Computed values

We ran PBEsol+U+V (U and V by linear response) on Mn4AsCl5 (space group C2/m) (element: Mn) and found that its largest atomic magnetic moment from PBEsol+U+V is 4.49 μ_B.
When Tl2MoO4 (space group C2) is calculated with r2SCAN, the D_calc is 6.91 g/cm³, the E_hull (compound itself excluded from the hull) is -85 meV per atom and the crystal binding energy relative to isolated atoms is 4.70 eV atom⁻¹.